| Compound | Case | Method | Remark | Fluorine binding energy relative to the interstitial 9.1 Å inside InP, with the Fermi level at the valence band maximum of InP (positive if bound) [eV] | Dissociation energy to interstitial F 9.1 Å inside the InP, Fermi level at the middle of the InP band gap [eV] | Energy gained by moving F from an interstitial site 9.1 Å into InP to the bound site, EF at the conduction-band edge of InP [eV] |
|---|---|---|---|---|---|---|
| •In≡P2O dangling bond with an added F, near the Al2O3/InP(001) interface with In termination | 0.3 Å into the InP from interface 2, the lower cation-terminated (001) face of InP against Al2O3 | r²SCAN | one site in one model; the defect moves or rebonds away from this site; the site was built around H, so may be tight; a lower structure may be missing; the passivant also bonds to other atoms; not checked against measurements | 1.45 | 1.45 | 1.45 |